DFT results

monoclinic ScIn2Ga4AlAs8 [Pm]
functional: SCAN
remark: doubtful: it includes the strain energy of another functional's geometry
mixing energy relative to In3Ga4AlAs8 and Sc3Ga4AlAs8 in the Pm structure: 2.066 meV/atom